Calculated properties

Crystal & Space group & Functional & Bulk modulus [GPa] \\
\hline
TaNbRu3 intermetallic & Cmcm & PBEsol & 252 \\
MoPt2Cu intermetallic & P4/mmm & HSE12s & 232 \\
YSi2TaO8 & I-4 & PBEsol & 232 \\
V7Ge (vanadium germanide) & Pm-3 & PBEsol & 198 \\
Ge2Sb2Se5 & R3m & r2SCAN+rVV10 & 35 \\
NaAgGa2S4 (sodium silver gallium sulfide) & I-42m & PBEsol & 57 \\
HfPdCuIn & F-43m & PBEsol & 151 \\
MgCd4ZnTe6 (magnesium cadmium zinc telluride) & P3m1 & PBEsol & 41 \\